InAl3As4 [P-43m], Li on In's site, an ordered alloy; DFT-HSE06; max. stable charge state q 0.00 e; lowest stable charge state -2 e
hafnon (HfSiO$_{4}$), vanadium incorporated on the hafnium sublattice; r2SCAN with HSE06 band edges (remark: a further charge may be stable; this method missed its lab check); max. stable charge state q 1 e; lowest stable charge state -2 e
Ge4SeS3 [P-1], interstitial Al, an ordered alloy; DD-RSH-CAM (remark: a further charge may be stable; a lower state may be missing; this method missed its lab check); max. stable charge state q 3 e; lowest stable charge state 0.00 e
cubic CdTe, potassium at an interstitial site; DD-RSH-CAM (remark: a lower state may be missing; this method missed its lab check); max. stable charge state q 1 e; lowest stable charge state 0.00 e
ordered ZnSe$_{0.25}$S$_{0.75}$ [#215], hydrogen incorporated on the selenium sublattice, ordered alloy; DFT-HSE06 (remark: this method missed its lab check); max. stable charge state q 1 e; lowest stable charge state -1 e
rhombohedral LaAlO3 [R-3c], Li on Al's site; DFT-HSE06 (remark: a further charge may be stable); max. stable charge state q 2 e; lowest stable charge state -2 e
orthorhombic Sb2Se3 [Pnma], interstitial Si; DFT-HSE06 (remark: a further charge may be stable; a lower state may be missing; this method missed its lab check); max. stable charge state q 4 e; lowest stable charge state 0.00 e
sphalerite (ZnS), magnesium at an interstitial site; DD-RSH-CAM (remark: a lower state may be missing; a further charge may be stable; this method missed its lab check); max. stable charge state q 2 e; lowest stable charge state 0.00 e
zincite (ZnO), silicon incorporated on the oxygen sublattice; r2SCAN with HSE06 band edges; max. stable charge state q 6 e
ordered Ga$_{0.25}$Al$_{0.75}$P [#215], calcium incorporated on the aluminum sublattice, ordered alloy; DD-RSH-CAM (remark: a lower state may be missing; a charge may not be stable; a further charge may be stable; this method missed its lab check); max. stable charge state q 1 e
Pb$_{2}$ZrTiO$_{6}$ [#160], beryllium incorporated on the titanium sublattice; DD-RSH-CAM (remark: a further charge may be stable); max. stable charge state q 0.00 e; lowest stable charge state -2 e
alpha-GeSe [#62], silicon incorporated on the selenium sublattice; DFT-HSE06 (remark: a charge may not be stable; a further charge may be stable); max. stable charge state q 2 e